First-principles data

formula & system & theory & remark & ¹⁷O quadrupolar coupling constant C_Q [MHz] \\
\hline
low-density amorphous InGaZnO$_{4}$ (5.24 g/cm³) & O atom (bonded to 1 In, 1 Ga and 1 Zn; 3.71 Å from the defect) at an O vacancy holding one H (charge +1; as H on metal; the missing O was bonded to 1 In, 1 Ga and 1 Zn; nearest metals In at 2.1 Å, Zn at 2.4 Å, Ga at 3.3 Å, In at 3.5 Å and Zn at 3.7 Å) & HSE06 on r²SCAN geometries & such values missed their lab check; a learned potential made the glass; includes a lasting rearrangement of the glass & 5.92 \\